GaB2NP2 in P3m1 was studied in PBEsol, where its polycrystalline shear wave velocity equals 5.781 km/s and its Debye temperature Θ_D from the average sound velocity equals 836.2 K.
Within Stillinger-Weber (force field), Hg4 S3 Se1 in Pmn21 (remark: without LO-TO splitting) is found to have a top zone-centre optical mode of 347 cm^-1.
Li5 Mn1 in Cmmm (using the MnPt5 cell parameters) was studied in HSE06, where its calculated band gap equals 0.00 eV.
Within PBEsol, Cd1 Mg1 S2 in I-42d is found to have a highest Gamma-point phonon wavenumber of the calculated cell of 346.8 cm^-1.